Calculated properties

Ga<sub>3</sub>Ni<sub>4</sub>MnLi<sub>2</sub> [R3m] / r²SCAN / formation energy: -0.4 eV per atom